Computed values

* bare NiAl (110) substrate, surface Al atom (bonded to 6 Ni and 2 Al, and to N of the adsorbate; 0.2 Å above the adsorbate-free surface's top heavy atom; one of 2 alike) beside intact adsorbed SiH(NMe2)3, adsorbate coverage of 1.08 per nm²: r²SCAN+rVV10 (remark: at best metastable, as a reacted form is lower) minimum bond distance r_min(Al–Ni) 2.50 angstrom, largest bonded Al–Ni distance 2.71 angstrom, shortest Al–Al bond length 2.87 angstrom, max. Al-Al bond distance 2.88 angstrom, Al(surface)-N(adsorbate) bond distance 2.28 angstrom